Computed values

- Y2C3 (I-43d): r2SCAN interband ε2 at 3 eV 3.4, interband ε2 at 5 eV 7.1